amorphous HfO₂ surface with an OH density of 6.7 nm⁻², reaction O-H* + HfCl4 → O-HfCl3* + HCl at a full inhibitor layer of acetylacetone (enol) (bound by Hacac + OH* → C5H7O2* + H2O; 3.3 per nm²), less one molecule per cell,, 1.19 nm² periodic slab model / ωB97M-V//r²SCAN+rVV10 (remark: not checked against measurements; from a constrained structure, not a true saddle; one patch of a glass that a learned potential made; the true top may be higher) / energy of the transition state with respect to the separated reactants: -0.70 eV
gas-phase dissociative attachment (e + FeF(CO)₃ → CO + FeF(CO)₂⁻) / PBE0-D3(BJ)//ωB97X-D3(BJ) (remark: not checked against measurements; a ground state's spin is unsure) / thermodynamic energy threshold E_thr at 0 K: -1.03 eV
gas-phase reaction MoO2Br2 + Si(NH2)4 → MoO2(NHSi(NH2)3)Br + HBr, second reactant: a molecular model of an amino group; surface modeled: silicon nitride / transition-state theory with Eckart tunneling on PBE0-D3(BJ)//ωB97X-D3(BJ) (remark: not checked against measurements; the pair has a much lower bound form, so the molecule may stay on the site instead; another of the model's groups binds in the highest saddle, which may lie too low) / log₁₀[k∞(100 °C)/(cm³ molec⁻¹ s⁻¹)]: -13.6 / log₁₀[k∞(200 °C)/(cm³ molec⁻¹ s⁻¹)]: -14.1 / log₁₀[k∞(300 °C)/(cm³ molec⁻¹ s⁻¹)]: -14.4 / log₁₀[k∞(400 °C)/(cm³ molec⁻¹ s⁻¹)]: -14.6
reaction Ru(acac)* + H* → Ru* + Hacac* on Ru(10-11), Hacac: acetylacetone (enol), acac: acetylacetonate / r²SCAN+rVV10//rev-vdW-DF2 (remark: this method puts whole depositions too far uphill; close to its periodic image, so may depend on the cell's size) / reaction energy for separately adsorbed reactants and products: 0.71 eV
amorphous SiO2 with 4.1 OH per nm², reaction O-H* + Hf(MeCp)2Me(OMe) → O-Hf(MeCp)2Me* + MeOH (Hf(MeCp)2Me(OMe) = methoxo(methyl)bis(methylcyclopentadienyl)hafnium) at a full inhibitor layer of (dimethylamino)trimethylsilane (bound by SiMe3(NMe2) + H* → SiC3H9* + C2H7N; 2.8 per nm²), 1.45 nm² cell / HSE06-D3(BJ)//r²SCAN+rVV10 (remark: not checked against measurements; a higher saddle may lie on the way; one patch of a glass that a learned potential made; the slab has a lower form) / energy of the transition state with respect to the separated reactants: 2.46 eV / energy barrier with respect to the adsorbed state: 3.24 eV / TS energy on the inhibited surface relative to that on the uninhibited surface, each at its best site: 3.40 eV
AlN in P6₃mc, Al primary knock-on atom (PKA), wurtzite phase, primary knock-on atom with 4 N nearest neighbors, 192-atom simulation cell, T = 0 K, initial velocity toward one of them ~3° off the bond, 3° from the vector to a nearest neighbor and 108° from the c-axis, aimed 0.1 Å wide of the N atom 1.9 Å ahead, one 20.6 eV recoil event / HSE06 on r²SCAN geometries (remark: not checked against measurements) / max. PE over trajectory frames (perfect lattice taken as zero): 15.62 eV
surface step SiH₂Cl₂(ads) → SiH₂Cl(ads) + Cl(ads) on CsCl-structured RuSi(110) with mixed Ru/Si termination / r²SCAN+rVV10//rev-vdW-DF2 (remark: the same calculation in rev-vdW-DF2 missed its lab check; it probably has a faster way to split) / forward barrier Ea,fwd, referenced to the adsorbed reactant: 1.03 eV / TS energy vs. gas-phase reactant: -0.86 eV
a shorted capacitor of monoclinic (P21/c) Hf0.5Zr0.5O2 (001) between Ti-ended TiN(111) electrodes, 8 cation planes thick, ordered alloy, clamped to the polar phase's lattice, twofold axis a along the polar phase's long axis, rock-salt TiN strained to fit the film, abrupt single-domain model / PBEsol on r²SCAN+rVV10 geometries (remark: not checked against measurements) / out-of-plane electric field strength in the film: 0.1 MV/cm
an isolated pair of neutral Cl and Hg atoms, lowest electronic state found, spin-unrestricted / scalar-relativistic r²SCAN / 2M_S at R = 0.3 Å: 1 / 2M_S at R = 0.35 Å: 3 / 2M_S at R = 0.4 Å: 3 / 2M_S at R = 0.45 Å: 1 / 2M_S at R = 0.5 Å: 1 / 2M_S at R = 0.6 Å: 1
Ga-doped antipolar orthorhombic Pbca Hf₀.₅Zr₀.₅O₂ with 18.8% Ga on the cation sites and 4.69% charge-compensating O vacancies on the O sites, σ = 0, single SQS configuration, Hf₁₃Zr₁₃Ga₆O₆₁ / r²SCAN (remark: not checked against measurements) / smallest pseudocubic lattice constant: 5.012 angstrom / intermediate axis length of the pseudocubic unit cell: 5.056 angstrom / long-axis lattice parameter of the pseudocubic cell: 5.190 angstrom
single hydrogen atom on the (111) face of silver / transition-state theory on PBEsol with r²SCAN+rVV10's prefactor (remark: the same calculation in r2SCAN+rVV10 missed its lab check on barriers; only a scale, as the barrier is under 3 kT) / site-to-site jump frequency per path along the easiest direction at 250 °C: 8.3e+11 s⁻¹ / site-to-site jump frequency per path along the easiest direction at 400 °C: 1.5e+12 s⁻¹
W(110), with half a layer of O in threefold hollows (2×1), reaction SiMe3(NMe2) → SiMe3* + NMe2* (SiMe3(NMe2) = (dimethylamino)trimethylsilane), 1.13 nm² cell, gas at 10 Pa / transition-state theory on rev-vdW-DF2//r²SCAN+rVV10 (remark: this method missed its lab check on sticking probabilities; with estimated vibrations) / lg(r_net / s⁻¹) per site, competing pathways excluded, T = 150 °C: -4.2 / lg(r_net / s⁻¹) per site, competing pathways excluded, T = 250 °C: -4.1 / lg(r_net / s⁻¹) per site, competing pathways excluded, T = 350 °C: -4.0 / lg(r_net / s⁻¹) per site, competing pathways excluded, T = 450 °C: -4.6